First-principles data

crystal; system; theory; remark; TS energy shift, covered minus clean surface, gas-referenced [eV]
the reaction Ir(cod)(Cp)* + O* → Ir(cyclo[CCH2CH2CHCHCH2CH2CH])(Cp)* + OH* on Ir(211) precovered with 7.7 O per nm²; 1.82 nm² cell, cod: 1,5-cyclooctadiene; r²SCAN+rVV10//rev-vdW-DF2; "the same calculation in rev-vdW-DF2 missed its lab check on clean surfaces' barriers; the clean surface was searched harder than the layer; it binds differently on the clean surface; the clean surface's cell may differ in width"; 1.94
reaction Ru(PhEt)(chd)* → Ru(chd)* + PhEt* on Ru(10-15) precovered with 5.9 O per nm²; 1.69 nm² cell, PhEt: ethylbenzene, chd: 1,3-cyclohexadiene; RPBE//rev-vdW-DF2; "the layer rearranges into a higher form than its reference, and a lower one may exist; the search may have missed a lower arrangement of the layer; the clean surface's value is doubtful; the top lies below the separated reactants or products"; 2.25
reaction Rh(acac)(cod)* → Rh(acac)* + cod* on Rh(111) precovered with 11.4 Al per nm²; 1.57 nm² cell, acac: acetylacetonate, cod: 1,5-cyclooctadiene; RPBE//rev-vdW-DF2; "the layer has a lower arrangement that the search missed; the barrier may be far too high, as the path may not begin at the reactant's lowest pose; the saddle has no imaginary mode on a rigid slab; the surface itself rearranges; the search may have missed a lower arrangement of the layer; the clean surface's value is doubtful; it binds differently on the clean surface"; -3.60
the reaction Mo((CH3)3CN)2(N(CH3)2)2* + O* → Mo(CH3C(CH2)(CH3)N)((CH3)3CN)(N(CH3)2)2* + OH* on Mo(321) precovered with 7.8 O per nm²; 1.67 nm² cell; RPBE//rev-vdW-DF2; "the layer rearranges into a higher form than its reference, and a lower one may exist; the clean surface's cell may differ in width"; 1.99
CH3CH(CH2)CH3 dissociation step Al(CH3CH(CH2)CH3)3* → Al(CH3CH(CH2)CH3)2* + CH3CH(CH2)CH3* on Al/Ni-terminated NiAl(110), Cl precoverage 6.1 nm⁻²; 1.64 nm² cell; optB88-vdW//rev-vdW-DF2; "the same calculation in rev-vdW-DF2 missed its lab check on clean surfaces' barriers; the saddle has no imaginary mode on a rigid slab; the layer rearranges into a higher form than its reference, and a lower one may exist; the search may have missed a lower arrangement of the layer; the saddle is mainly another motion than the bond's breaking; it binds differently on the clean surface"; 0.28
surface reaction SiHCl3_ad → SiCl3_ad + H_ad on Si-terminated MoSi2(112) (tetragonal phase) in the presence of 8.1 coadsorbed Cl per nm²; 1.24 nm² cell; RPBE//rev-vdW-DF2; "the layer has a lower arrangement that the search missed; the surface itself rearranges; the layer rearranges into a higher form than its reference, and a lower one may exist; may include a further rebuilding of the surface; it binds differently on the clean surface"; 2.73
Si2Cl6* → SiCl2SiCl3* + Cl* on the Si-terminated Mo3Si(110) surface with 3.0 CO/nm² preadsorbed; 1.35 nm² cell; RPBE//rev-vdW-DF2; "DFT didn't follow the whole path; it binds differently on the clean surface; the clean surface's value is doubtful"; 0.14
surface reaction AlI3(ads) → AlI2(ads) + I(ads) on Al/Sc-terminated Al3Sc(111) initially covered with 7.7 Br adatoms per nm²; 1.16 nm² cell; RPBE//rev-vdW-DF2; it binds differently on the clean surface; 2.94
reaction NiCp(NO)* → Ni(cyclo[CCHCHCHCH])(NO)* + H* on Ni-terminated δ-Ni2Si(100) (axes b < a < c) precovered with 5.7 CH3 per nm²; 1.05 nm² cell; optB88-vdW//rev-vdW-DF2; "the same calculation in rev-vdW-DF2 missed its lab check on clean surfaces' barriers; the layer rearranges into a higher form than its reference, and a lower one may exist; it binds differently on the clean surface"; 1.41
Ni(CH2CHCH2)2* → Ni(CH2CHCH2)(CH2CHCH)* + H* on Ni/Si-terminated NiSi(111) with 2.6 preadsorbed N(CH3)2 per nm²; 1.16 nm² cell; RPBE//rev-vdW-DF2; "the layer rearranges into a higher form than its reference, and a lower one may exist; it binds differently on the clean surface"; 2.17
the reaction Al(CH3CH(CH2)CH3)3* → Al(CH3CH(CH2)CH3)2* + CH3CH(CH2)CH3* on Al-terminated RuAl(100) precovered with 1.9 tmm per nm²; 1.61 nm² cell, tmm: trimethylenemethane; optB88-vdW//rev-vdW-DF2; "the same calculation in rev-vdW-DF2 missed its lab check on clean surfaces' barriers; the clean surface was searched harder than the layer; it binds differently on the clean surface"; 0.77
SiH2I2* → SiH2I* + I* on Si-terminated TaSi2(10-12) with 6.5 I nm⁻² preadsorbed; 1.53 nm² cell; rev-vdW-DF2; "this method missed its lab check on clean surfaces' barriers; the barrier may be far too high, as the path may not begin at the reactant's lowest pose; the layer rearranges into a higher form than its reference, and a lower one may exist; the search may have missed a lower arrangement of the layer; it binds differently on the clean surface"; 2.77